Computed values

Calculations on orthorhombic CeMoN3 (Pnma, no. 62) with DFT-r2SCAN yield a unscreened plasma energy of free electrons of 3.07 eV, a least unscreened plasma energy over polarisations of 2.91 eV, a lowest plasmon of 13.80 eV, a sunlight absorbed by an opaque piece of 54 %, a daylight through a 10 nm film of 29 % and a width of hyperbolic range of 0.00 eV. Calculations on monoclinic Ag2La8Rh (C2/m, no. 12) with DFT-r2SCAN yield a nearest neighbours (La–Rh) of 2.73 Å, a nearest neighbours (La–Ag) of 3.12 Å and a nearest neighbours (La–La) of 3.41 Å.